First-principles data

GaAlN2 (space group P4/mmm) by DFT-r2SCAN -> volume per atom 9 Å^3/atom
CuAl (space group P6/mmm), on the lattice of NiAl by DFT-HSE06 (remark: without LO-TO splitting) -> maximum zone-center phonon frequency (no LO-TO splitting) 432 1/cm
Rb3HCl2 (space group P-3m1) by DFT-r2SCAN -> lowest ω_opt(Γ) (< 0 if imaginary) 47.11 1/cm, mean clamped-ion dielectric constant 2.350, polarization-averaged long-wavelength refractive index 1.533, signed birefringence (n_ε − n_ω) 0.000
NbNi5 (space group F-43m), at 4 GPa by DFT-HSE06 -> volume per atom 11 Å^3/atom
RbK2ReO4 (space group I-4), at 5 GPa by DFT-PBEsol -> lowest ω_opt(Γ) (< 0 if imaginary) 101.2 1/cm, mean clamped-ion dielectric constant 3.391, polarization-averaged long-wavelength refractive index 1.842, signed birefringence (n_ε − n_ω) -0.113
MnPdPt2O6 (space group Cmmm) by DFT-HSE06 (remark: not the ground state) -> total magnetic moment per atom 0.5 Bohr magnetons per atom
YRh2Zn3 (space group P6/mmm) by HISS -> calculated energy gap 0.0 eV
ordered W0.5Mo0.5Pt (space group P4/mmm) by DFT-PBEsol -> Drude ħω_p (c-axis component) 5.505 eV, orientation-averaged ρλ product 10.22 10⁻¹⁶ Ω m², in-plane ρλ product 10.63 10⁻¹⁶ Ω m², c-axis resistivity scaling figure of merit (ρ_0λ) 9.484 10⁻¹⁶ Ω m², ΔE (vs. Pmm2 phase) 65.01 meV per atom, ν (Hill average) 0.279